Simulation summary

1. gas-phase ion-pair formation e⁻ + SiCl(OMe)3 → SiCl(OMe)2⁻ + OCH3⁺ (rearranged) + e⁻: PBE0-D3(BJ)//ωB97X-D3(BJ) (remark: not checked against measurements) thermochemical onset at 0 K 10.38 eV
2. gas-phase ion-pair formation e⁻ + Ta(NEt)I3 → Ta(NEt)I2⁺ + I⁻ + e⁻: r2SCAN-D4//ωB97X-D3(BJ) (remark: not checked against measurements) thermochemical onset at 0 K 7.89 eV
3. the gas-phase dissociative ionization e⁻ + BBr3(py) → BBr2(py) + Br⁺ + 2 e⁻, py: pyridine: B2GP-PLYP-D3(BJ)//ωB97X-D3(BJ) (remark: not checked against measurements; spin-contaminated) thermochemical onset at 0 K 14.78 eV
4. gas-phase dissociative electron attachment e⁻ + GeCl3(NEtMe) → GeCl3 + NEtMe⁻: PBE0-D3(BJ)//ωB97X-D3(BJ) (remark: not checked against measurements) thermochemical onset at 0 K 2.40 eV
5. dissociative electron attachment to gas-phase Bi(SiH3)3 forming SiH3⁻ and Bi(SiH3)2: PBE0-D3(BJ)//ωB97X-D3(BJ) (remark: not checked against measurements) thermochemical onset at 0 K 0.98 eV
6. gas-phase dissociative electron attachment e⁻ + Zn(OMe)2 → Zn(OMe) + OCH3⁻: ωB97M-V//ωB97X-D3(BJ) (remark: not checked against measurements) thermochemical onset at 0 K 2.02 eV
7. gas-phase dissociative ionization e⁻ + BCl2(NHMe) → BCl2 + NHMe⁺ (rearranged) + 2 e⁻: CCSD(T)//ωB97X-D3(BJ) (remark: not checked against measurements) thermochemical onset at 0 K 11.57 eV
8. gas-phase dissociative ionization e⁻ + Te(OH)(OMe) → Te(OH)⁺ + OCH3 + 2 e⁻: B2GP-PLYP-D3(BJ)//ωB97X-D3(BJ) (remark: not checked against measurements) thermochemical onset at 0 K 10.90 eV
9. dissociative electron attachment to gas-phase AsH2(SiH3) forming SiH3⁻ and AsH2: ωB97M-V//ωB97X-D3(BJ) (remark: not checked against measurements) thermochemical onset at 0 K 1.32 eV
10. gas-phase dissociative electron attachment e⁻ + TaCl(OMe) → TaCl⁻ + OCH3: ωB97M-V//ωB97X-D3(BJ) (remark: not checked against measurements; a ground state's spin is unsure; spin-contaminated) thermochemical onset at 0 K 4.23 eV
11. gas-phase reaction e + PtBr2(CO) → CO⁺ + PtBr2 + 2e: PBE0-D3(BJ)//ωB97X-D3(BJ) (remark: not checked against measurements) thermochemical onset at 0 K 15.75 eV
12. the gas-phase dissociative ionization e⁻ + Rh(OH)3 → Rh(OH)2⁺ + OH + 2 e⁻: B2GP-PLYP-D3(BJ)//ωB97X-D3(BJ) (remark: not checked against measurements; a ground state's spin is unsure) thermochemical onset at 0 K 11.88 eV